Simulation summary

## Mg5VO6 (C2/m)
MACE-MPA-0 (machine-learned potential) results
lowest optical phonon at the zone centre (negative if imaginary): 216.3 cm⁻¹

## Cr2NiB2 (P4/mbm), neutral Cr_Ni, periodic cell with 40 atoms
AM05 results
density of states within about 0.4 eV of the Fermi level: 0.737 states/eV per atom

## Ca2AuGa (P4/mmm), (110) surface, 5.0 Å film
HISS+SOC results
work function: 2.95 eV

## (10-10) Fe2CoNi3 surface (P-3m1), 4.3 Å thick
DFT (r2SCAN) results
remark: doubtful: it includes the strain energy of another functional's geometry
surface energy: 2.40 J/m2

## ZrTaC2 (Pmmn)
hybrid DFT (HSE06) results
density of states within about 0.2 eV of the Fermi level: 0.213 states/eV per atom

## SnGe3SSe3 (Pm)
DFT (r2SCAN) results
remark: doubtful: the cell is unstable against strain in DFT
bulk modulus: 34 GPa

## Ta6GeSe11 (P-62m), close pair
MACE-MPA-0 (machine-learned potential) results
remark: doubtful: it includes the strain energy of another functional's geometry
interaction energy of the pair (negative for attraction): -1.128 eV

## ZrSHCl (R3m)
DD-RSH-CAM results
calculated widest gap near the Fermi level: 3.291 eV
calculated gap between filled and empty levels: 3.291 eV

## LaRu2Ga2 (I4/mmm), Pd substituting for Ru, 1 in 10
BEEF-vdW results
remark: doubtful: it includes the strain energy of another functional's geometry
substitution energy: -1.34 eV

## LaAg2Zn, (11-20) surface slab, slab thickness of about 11 Å, indexed in the ordered cell, Ag atoms nearest the surface replaced with Au
DFT (PBEsol) results
calculated band gap: 0.00 eV

## Y3PBi2 (P-3m1), neutral P_Bi, 24-atom supercell, referenced to the pure elements
vdW-DF-cx results
remark: doubtful: it includes the strain energy of another functional's geometry
formation energy: -0.90 eV

## Hf3MoC2Si2 (P3m1), neutral C vacancy (next to 3 Hf and 3 Mo), 32-atom cell
DFT (PBEsol) results
density of states within about 0.4 eV of the Fermi level: 0.355 states/eV per atom

## Zr2Pd9Al (P4/mmm), neutral Al_Zr, periodic cell with 24 atoms
hybrid DFT (HSE06) results
density of states within about 0.4 eV of the Fermi level: 0.238 states/eV per atom

## (010) Pb2HgS3 surface (C2/m), 14.8 Å thick
hybrid DFT (HSE06) results
ionization potential: 5.39 eV

## NiCu2Zn3 (P-3m1), neutral Cu_Zn (next to 7 Cu and 1 Ni), periodic cell with 36 atoms
hybrid DFT (HSE06) results
density of states within about 0.4 eV of the Fermi level: 0.271 states/eV per atom

## (100) BaIn2Te4 surface (I422), 4.2 Å thick
DFT (r2SCAN) results
surface energy: 0.21 J/m2

## Co2ZrSi2 (I4/mmm), In substituting for Si, 1 in 10
hybrid DFT (HSE06) results
remark: doubtful: it includes the strain energy of another functional's geometry
substitution energy: 3.25 eV

## WReTe4 (P-1), two-dimensional (2D) nanosheet, 2-layer stack
rev-vdW-DF2 results
work function: 4.59 eV

## ScPd4Au3 (I4/mmm)
DFT (PBEsol) results
lowest optical phonon at the zone centre (negative if imaginary): 87.45 cm⁻¹

## (001) La2IrRhB2N2 surface (P-4m2), 15.0 Å thick
DFT (PBEsol) results
density of states within about 0.2 eV of the Fermi level: 0.262 states/eV per atom

## Mo2STe3 (P-6m2), neutral S_i, 48-atom supercell, referenced to the pure elements
r²SCAN+rVV10 results
remark: doubtful: the cells may differ in a second way, such as a distortion that only some of them made, so their differences needn't come from the stated change
formation energy: 1.66 eV

## W2Mo4C5Si (P3m1), neutral Si-on-Mo antisite (site 2 of 4), 48-atom cell, from the pure elements
DFT (r2SCAN) results
formation energy: 3.94 eV

## Hf4TaSe10 (P-3m1)
optB88-vdW results
density of states within about 0.4 eV of the Fermi level: 0.202 states/eV per atom

## PdIn (C2/m), Pb_In (next to 5 In and 6 Pd), 1 out of 15
HISS results
density of states within about 0.4 eV of the Fermi level: 0.288 states/eV per atom

## AgIn5S4Se4 (P-42m), neutral S-on-Se antisite, 28-atom cell, from the pure elements
DFT (PBEsol) results
formation energy: -0.11 eV

## ZrTa2Ir9 (P4/mmm)
DFT (r2SCAN) results
lattice constant a: 3.918 Å
lattice constant c: 11.75 Å

## Y4Zn2Ge2AsN7 (Cm), two dopants in close proximity
r²SCAN-L results
remark: doubtful: it includes the strain energy of another functional's geometry
interaction energy of the pair (negative for attraction): 3.983 eV

## GdVO4 (I41/amd), Ag_V, 1 out of 6
RS-DDH results
calculated gap between filled and empty levels: 2.041 eV
net spin moment of the cell: 44 μB
largest spin moment on one atom: 6.943 μB

## Sr2MgTeO6 (C2/m)
hybrid DFT (HSE06) results
lattice constant a: 9.685 Å
lattice constant b: 5.593 Å
lattice constant c: 5.626 Å

## (010) Y2ZnSn surface (P21/m), 6.3 Å thick
BEEF-vdW results
density of states within about 0.2 eV of the Fermi level: 0.988 states/eV per atom

## (100) HfTiCu surface (P4/nmm), 7.6 Å thick
DFT (r2SCAN) results
surface energy: 2.24 J/m2

## MgZn2S2Se (Cm), As substituting for S (next to 1 Mg and 3 Zn), 1 in 12
DFT (PBEsol) results
net spin moment of the cell: 1 μB
largest spin moment on one atom: 0.279 μB